Simulation summary

| compound | space group | system | method | result | measured |
|---|---|---|---|---|---|
| Zr | Fm-3m | (001) surface, 9.1 Å film | EAM (force field) | surface energy σ 1.37 J/m2 | Zr (α (hcp), P63/mmc): mean surface energy = 1.9 J/m² |
| Sc2In2AlGa3O12 | R3 | - | SevenNet-0 (machine-learned potential) | V/N 11.0 Å³/atom | - |
| Y2ScIn3AlGaN8 | Cm | - | LDA | V/N 11.7 Å³/atom | - |
| In4Se3S | Pm | two-dimensional crystal, 1 monolayer | MACE-MPA-0+D3(BJ) (machine-learned potential) | enthalpy of formation -0.46 eV per atom | - |